Calculated properties

r2SCAN+U predicts that KNpVCl₆ in P3̄1c has an atomic volume of 30.5 Å³/atom.

DFT-r2SCAN predicts that Ca₂Ti₂O₅Se₂ in C2/m has a splitting of the top two valence bands of 0.18 eV.

DFT-HSE06 predicts that K₂VF₅ in Immm has a maximum magnitude of the atomic-sphere moment μ(V) of 1.53 Bohr magnetons.

DFT-r2SCAN gives Rb₂Li₂HfS₄ in C2/m a shortest Li–S bond length of 2.35 angstrom, a shortest Hf–S bond length of 2.56 angstrom and a shortest Rb–S bond length of 3.37 angstrom.

r2SCAN+rVV10 predicts that C₁₃H₁₈Cl₂FeN₄O in P1 has a density-of-states mass of conduction electrons of 10 mₑ, an effective conduction band density of states (300 K) of 7.9e+20 cm⁻³, a spacing of the two lowest conduction bands in the spin channel of the CBM of 0.08 eV, an energy separation to the opposite-spin conduction band minimum of 0.35 eV, a valence band DOS mass of 13 mₑ and a NV (300 K) of 1.1e+21 cm⁻³.

r2SCAN+rVV10 predicts that C20H10Cl6O2 in P-1 has a mean Bader charge on carbon atoms of 0.13 e, a mean Bader charge on hydrogen atoms of 0.08 e, a mean Bader charge on oxygen atoms of -1.14 e and a mean Bader charge on chlorine atoms of -0.20 e.

DFT-r2SCAN gives Ni₃PdSi₄ in P2₁/m an elastic stiffness C11 of 282 GPa, an elastic stiffness C12 of 161 GPa, an elastic stiffness C13 of 104 GPa, an elastic stiffness C22 of 219 GPa, an elastic stiffness C23 of 154 GPa and an elastic stiffness C33 of 249 GPa.

DFT-r2SCAN gives Hf4RhAl in I422 a mean Hf Bader volume of 18.7 Å^3, a mean Rh Bader volume of 25.0 Å^3 and a mean Al Bader volume of 17.3 Å^3.

DFT-r2SCAN predicts that Zr₂B in C2/m has an interband imaginary permittivity ε″ at 0.5 eV of 41, an interband imaginary permittivity ε″ at 0.75 eV of 49, an interband imaginary permittivity ε″ at 1 eV of 51, an interband imaginary permittivity ε″ at 1.25 eV of 44, an interband imaginary permittivity ε″ at 1.5 eV of 34 and an interband imaginary permittivity ε″ at 2 eV of 23.

DFT-r2SCAN predicts that YbY2S4 in I-42d has an E_hull of 34 meV/atom, a cohesion energy of 5.54 eV/atom, a theoretical density of 5.48 g/cm^3 and a heat of formation with spin-orbit effects included of -2.383 eV/atom.

DFT-r2SCAN predicts that SrCeCuSeS₂ in Cmcm has a mean Bader charge on strontium atoms of 1.55 e, a mean Bader charge on cerium atoms of 1.82 e, a mean Bader charge on copper atoms of 0.34 e, a mean Bader charge on selenium atoms of -1.19 e and a mean Bader charge on sulfur atoms of -1.27 e.

r2SCAN+rVV10 shifted to the HSE06 gap gives Na₅UTe₅ in C2/m a computed absorption threshold measured from the band-gap energy of 0.09 eV, a photon energy hν at the 10 per micron onset of direct absorption of 1.27 eV, an absorption coefficient at 589 nm from direct transitions of 20 per μm and an ideal solar cell efficiency η (thickness L = 0.5 μm, direct absorption) of 30.2 %.